Calculated properties

1. In₄NSb₃ (P3m1): PBEsol density of states within about 0.2 eV of the Fermi level 0.218 states/eV per atom
2. ScTaFeGe2 (C2/m), on the lattice of ScZrFeGe2: r2SCAN density of states within about 0.2 eV of the Fermi level 0.455 states/eV per atom, shear modulus (Hill average) 61.54 GPa, Young's modulus (Hill average) 155.2 GPa, Poisson's ratio (Hill average) 0.261, longitudinal speed of sound in a polycrystal 4.750 km/s, transverse speed of sound in a polycrystal 2.701 km/s
3. 1T-PtSe2 (P-3m1): r2SCAN density of states within about 0.2 eV of the Fermi level 0.161 states/eV per atom, mean Fermi velocity 3.409 10⁵ m/s
4. Sc3Zn2In (P4/mmm): HSE06 density of states within about 0.2 eV of the Fermi level 0.398 states/eV per atom
5. MoCo₃Si₄ (R3), +0.5% biaxial strain in the (0001) plane: PBEsol density of states within about 0.2 eV of the Fermi level 0.759 states/eV per atom, energy relative to the unstrained cell 0.604 meV/atom, mean in-plane stress, positive in tension 1.644 GPa
6. CuPtNi2Al2 (Amm2), +0.8% uniaxial strain along [001]: r2SCAN density of states within about 0.2 eV of the Fermi level 0.412 states/eV per atom, energy relative to the unstrained cell 0.378 meV/atom, uniaxial stress, positive in tension 1.087 GPa
7. Fe2Co (P-3m1), -1.2% biaxial strain in the (0001) plane: HSE12s density of states within about 0.2 eV of the Fermi level 0.370 states/eV per atom, spin polarisation near the Fermi level -49.07 %, largest spin moment on one atom 3.173 μB
8. LiRhSi₂ (P2₁/m): r2SCAN density of states within about 0.2 eV of the Fermi level 0.266 states/eV per atom
9. Cu₄Al₃ (R3): HISS density of states within about 0.2 eV of the Fermi level 0.197 states/eV per atom
10. Ru2Sn3Pb (Fmm2): rMS-RPBEl density of states within about 0.2 eV of the Fermi level 0.728 states/eV per atom
11. In₂Ga₃N₄Sb (R3m): PBEsol density of states within about 0.2 eV of the Fermi level 0.101 states/eV per atom
12. Hf₂FeIr₃ (Cmmm): TM density of states within about 0.2 eV of the Fermi level 0.577 states/eV per atom, spin polarisation near the Fermi level -36.61 %, largest spin moment on one atom 2.560 μB